Fe3Se4 (Fd-3m), pressure: 5 GPa / r²SCAN (remark: doubtful; without LO-TO splitting) / highest optical phonon frequency at Γ: 290 1/cm